Calculated properties

formula  space group  system  functional  remark  result
HfSe6SnZr  -  2D sheet  HISS  -  E_vac − E_CBM 5.7 eV
Au2Bi3InPd10  Pmmm  -  PET-OMAD-S (machine-learned potential)  -  bulk modulus K 142 GPa
Fe3RhCo2  P4/mmm  (110) surface, 6.0 Å film  HSE06  -  net spin moment 2.4 Bohr magnetons per atom
BaTa2O6  P-31m  Ru substituting for Ta, 25% Ru  GGA-PBEsol  -  total spin moment per cell 3 μB; maximum local spin moment 1.969 μB
Mo4Nb3  R3m  -  MS-B86bl  -  near-Fermi-level density of states (DOS, window half-width ≈ 0.4 eV) 0.563 states/eV per atom
Cs2H6Si  P-3m1  -  GGA-PBEsol  -  lowest optical-branch frequency at the BZ center (negative for an imaginary mode) 61.69 cm^-1
Pb2SeO4F2  C2/c  -  GGA-PBEsol  -  V/N 15 Å³ per atom
Al2Ga5Sb7  P1  neutral Sb on the Ga site (site 2 of 3), relative to the pure elements, supercell of 28 atoms  r²SCAN  doubtful: it includes the strain energy of another functional's geometry  formation energy 2.1 eV
CoCuLuP2  I-4m2  (100) face, 7.5-Å-thick slab  MACE-MPA-0 (machine-learned potential)  -  specific surface energy 1.3 J/m²
MoN4Sc3  P2/c  (010) face, 12.4-Å-thick slab  r²SCAN  -  ionization energy 2.0 eV
RuIrCu2Al8  C222  neutral Cu-on-Al antisite (next to 11 Al, 2 Cu and 2 Ru), 36-atom cell  HISS  -  near-Fermi-level density of states (DOS, window half-width ≈ 0.4 eV) 0.275 states/eV per atom
O2PdRa  Cmcm  P incorporated on the O sublattice, site fraction 1/16  r2SCAN+D3(BJ)  -  total spin moment per cell 1 μB; maximum local spin moment 0.363 μB
P3Rb2  Fmmm  neutral P vacancy defect (site 2 of 2), 30-site supercell, μ_P at the P-rich limit  r2SCAN+D3(BJ)  -  formation energy 1.8 eV
In12C2P3N  P1  -  r²SCAN  -  near-Fermi-level density of states (DOS, window half-width ≈ 0.4 eV) 0.245 states/eV per atom; mixing energy relative to In6CN2 and In6CP2 in the C2/m structure 15.80 meV/atom
Ag2Ba2Sn  C2/c  (010) face, 12.6-Å-thick slab  BLYP+D3  doubtful: it includes the strain energy of another functional's geometry  specific surface energy 1.1 J/m²
AsBeMgP3Si2  P1  -  optB86b-vdW  doubtful: it includes the strain energy of another functional's geometry  formation energy per atom -0.3 eV/atom
OTi5  C2/c  neutral N interstitial defect, 36-atom simulation cell  HSE06  -  near-Fermi-level density of states (DOS, window half-width ≈ 0.4 eV) 0.445 states/eV per atom
Hg11LiSe6Te6  P1  pair arrangement: intermediate  MACE-MPA-0+D3(BJ) (machine-learned potential)  -  pair interaction energy E_int (negative values indicate attraction) 0.448 eV
Zr10CrSb4As  C2  neutral As-on-Sb antisite, 32-atom cell, from the pure elements  r²SCAN  -  formation energy -0.5 eV
AsCd2CsRbSb  P1  -  LDA  -  near-Fermi-level density of states (DOS, window half-width ≈ 0.4 eV) 0.105 states/eV per atom
Cr5MgSe5Te3  Cm  -  HSE06  -  net spin moment 1.1 Bohr magnetons per atom
AsMnOSc  P4/nmm  Hf incorporated on the Sc sublattice, site fraction 1/8  r²SCAN  -  near-Fermi-level density of states (DOS, window half-width ≈ 0.4 eV) 0.410 states/eV per atom; electron spin polarization in an energy window around EF -5.04 %; maximum local spin moment 2.212 μB
Pd5ScZn4  P4/mmm  (110) face, 9.0-Å-thick slab  HSE06  doubtful: it includes the strain energy of another functional's geometry  specific surface energy 1.1 J/m²
Ga2In3PSb4  Imm2  (100) face, 6.6-Å-thick slab  PET-OMAD-S (machine-learned potential)  -  specific surface energy 0.5 J/m²
Li5Sc3  Cmmm  -  r²SCAN  -  Debye temperature from elastic wave velocities 345.2 K
BaPdS2  -  (110)-cut slab, ~11 Å thick, outermost Ba replaced by Ca  r²SCAN  -  ionization energy 4.3 eV
Rh3V2  Immm  (010) face, 3.6-Å-thick slab  GGA-PBEsol  -  specific surface energy 2.5 J/m²
AgOPS3Zn  P1  -  GGA-PBEsol  -  mean shortest distance from S to any other atom 2.062 angstrom
VSnO4  I41md  (110) surface, 13.9 Å film  GGA-PBEsol  -  calculated electronic band gap 0.0 eV
IrMn5  P-62m  -  MACE-MPA-0 (machine-learned potential)  -  lowest optical-branch frequency at the BZ center (negative for an imaginary mode) 99.49 cm^-1
Co2Pu  Fd-3m  -  N12  doubtful  near-Fermi-level density of states (DOS, window half-width ≈ 0.4 eV) 2.370 states/eV per atom; electron spin polarization in an energy window around EF 72.38 %; maximum local spin moment 4.957 μB
Cl4CsCu2Tl  I222  (100) face, 11.1-Å-thick slab  r²SCAN  -  ionization energy 5.3 eV